{"formula": "NbIr", "sg": "P4/mmm", "case": "Y substituting for Nb, 1 in 16", "xc": "PBEsol", "remark": "doubtful", "substitution energy [eV]": 0.7}
{"formula": "zincblende ZnS", "sg": "F-43m, No. 216", "case": "substitutional B impurity at the Zn site, 1/27 substitution", "xc": "r2SCAN+D3(BJ)-ATM", "remark": "doubtful", "substitution energy [eV]": 3.9}
{"formula": "BiMg6Sn5", "sg": "C2/m", "case": "zinc substitutional on tin (Zn_Sn) (site 3 of 3), 1 in every 10 substituted", "xc": "r²SCAN", "substitution energy [eV]": 0.1}
{"formula": "Cu2SnTe3", "sg": "Cm", "case": "selenium substitutional on tin (Se_Sn), 1 in every 5 substituted", "xc": "PBEsol", "substitution energy [eV]": 1.1}
{"formula": "O8SnTi3", "sg": "P2", "case": "nitrogen substitutional on oxygen (N_O) (site 2 of 4), 1 in every 32 substituted", "xc": "HSE06", "substitution energy [eV]": 5.1}
{"formula": "V7Ni", "sg": "Im-3m", "case": "Cu substituting for Ni, 1 in 4", "xc": "rev-vdW-DF2", "remark": "doubtful: it includes the strain energy of another functional's geometry", "substitution energy [eV]": 0.8}
{"formula": "Ge2W", "sg": "I4/mmm", "case": "antimony substitutional on tungsten (Sb_W), 1 in every 9 substituted", "xc": "HSE06", "substitution energy [eV]": 4.5}
{"formula": "Ca2AsH", "sg": "Cmcm", "case": "Sc substituting for Ca (12-fold site), 1 in 16", "xc": "SevenNet-0+D3(BJ) (machine-learned potential)", "substitution energy [eV]": -0.4}
{"formula": "Cu2GeS3", "sg": "Imm2", "case": "Mn substituting for Ge, 1 in 5", "xc": "HSE06", "remark": "doubtful: it includes the strain energy of another functional's geometry", "substitution energy [eV]": -0.4}
{"formula": "Br2Cd", "case": "zinc substitutional on cadmium (Zn_Cd) in a sheet, 1 in every 12 substituted", "xc": "PBEsol+D3(BJ)", "substitution energy [eV]": 0.1}
{"formula": "CdMg3S6Zn2", "sg": "Cm", "case": "sodium substitutional on magnesium (Na_Mg) (site 1 of 3), 1 in every 9 substituted", "xc": "r²SCAN", "substitution energy [eV]": 2.9}
{"formula": "Cd3Se2Te", "sg": "P31m", "case": "aluminum substitutional on cadmium (Al_Cd) (next to 4 Se), 1 in every 18 substituted", "xc": "MACE-MPA-0+D3(BJ) (machine-learned potential)", "substitution energy [eV]": 0.1}
{"formula": "InIrO4", "sg": "P2_1/c", "case": "nitrogen substitutional on oxygen (N_O) (next to 2 In and 1 Ir), 1 in every 16 substituted", "xc": "PBEsol", "substitution energy [eV]": 3.4}
{"formula": "CGeSi6Sn4", "sg": "P1", "case": "arsenic substitutional on tin (As_Sn) (site 2 of 4), 1 in every 12 substituted", "xc": "HSE06", "remark": "doubtful: it includes the strain energy of another functional's geometry", "substitution energy [eV]": 0.4}
{"formula": "HgS4Se2Zn5", "sg": "P1", "case": "cadmium substitutional on zinc (Cd_Zn) (site 1 of 5), 1 in every 10 substituted", "xc": "r²SCAN", "remark": "doubtful: it includes the strain energy of another functional's geometry", "substitution energy [eV]": 0.4}
{"formula": "In2Al3As2Sb3", "sg": "Cm", "case": "Se substituting for As (next to 1 Al and 3 In), 1 in 6", "xc": "GAM", "remark": "doubtful: it includes the strain energy of another functional's geometry", "substitution energy [eV]": 0.0}
{"formula": "AsBeGeP", "sg": "Cc", "case": "antimony substitutional on phosphorus (Sb_P), 1 in every 8 substituted", "xc": "HSE06", "remark": "doubtful: it includes the strain energy of another functional's geometry", "substitution energy [eV]": 1.1}
{"formula": "ordered SnS0.5Se1.5", "sg": "P3m1", "case": "aluminum substitutional on tin (Al_Sn) (site 1 of 4), 1 in every 12 substituted", "xc": "HSE06+D3(BJ)", "remark": "doubtful: it includes the strain energy of another functional's geometry", "substitution energy [eV]": -0.2}
{"formula": "θ-TaN", "sg": "P-6m2", "case": "As substituting for N, 1 in 18", "xc": "r²SCAN", "substitution energy [eV]": 5.3}
{"formula": "In7GaP8", "sg": "Cm", "case": "S substituting for P (site 5 of 8), 1 in 16", "xc": "HSE06", "substitution energy [eV]": 0.4}
{"formula": "Ag2Au5In6Sb2", "sg": "P1", "case": "tin substitutional on indium (Sn_In) (site 4 of 6), 1 in every 12 substituted", "xc": "HSE06", "substitution energy [eV]": 0.3}
{"formula": "Ca3O12Sn4Sr", "sg": "Pm", "case": "aluminum substitutional on tin (Al_Sn) (site 2 of 2), 1 in every 8 substituted", "xc": "r²SCAN", "substitution energy [eV]": -1.0}
{"formula": "A15 Ti3Ir", "sg": "Pm-3n", "case": "Au substituting for Ir, 1 in 8", "xc": "PET-OMat-S (machine-learned potential)", "substitution energy [eV]": 1.0}
{"formula": "CuAlSeTe", "sg": "I212121", "case": "Sb substituting for Se, 1 in 8", "xc": "HSE06", "remark": "doubtful: it includes the strain energy of another functional's geometry", "substitution energy [eV]": 2.3}
{"formula": "AlCr8Zr3", "sg": "P3m1", "case": "tungsten substitutional on zirconium (W_Zr) (next to 12 Cr and 4 Zr), 1 in every 9 substituted", "xc": "r2SCAN+SOC", "substitution energy [eV]": 0.2}
{"formula": "monoclinic F6Na3Sc", "case": "titanium substitutional on scandium (Ti_Sc), 1 in every 4 substituted", "xc": "r2SCAN+D3(BJ)-ATM", "substitution energy [eV]": 2.4}
{"formula": "1T-HfTe2", "sg": "P-3m1", "case": "Ir substituting for Hf, 1 in 9", "xc": "LDA", "remark": "doubtful: it includes the strain energy of another functional's geometry", "substitution energy [eV]": 2.5}
{"formula": "KGeH3", "sg": "P21/m", "case": "Sn substituting for Ge, 1 in 6", "xc": "r2SCAN+rVV10", "remark": "doubtful: it includes the strain energy of another functional's geometry", "substitution energy [eV]": 0.4}
{"formula": "CdS3Zn2", "sg": "Imm2", "case": "indium substitutional on cadmium (In_Cd), 1 in every 5 substituted", "xc": "LDA", "remark": "doubtful: it includes the strain energy of another functional's geometry", "substitution energy [eV]": 1.2}
{"formula": "K2Ti2O5", "sg": "C2/m", "case": "S substituting for O (next to 1 Ti), 1 in 20", "xc": "r²SCAN", "substitution energy [eV]": 2.5}
{"formula": "Al3As2Ga5Sb6", "sg": "Pm", "case": "selenium substitutional on arsenic (Se_As) (next to 2 Al and 2 Ga), 1 in every 4 substituted", "xc": "MACE-MPA-0 (machine-learned potential)", "substitution energy [eV]": -0.2}
{"formula": "ordered AlAs0.6Sb0.4", "sg": "Cm", "case": "silicon substitutional on arsenic (Si_As) (site 1 of 2), 1 in every 15 substituted", "xc": "HSE06", "remark": "doubtful", "substitution energy [eV]": 2.2}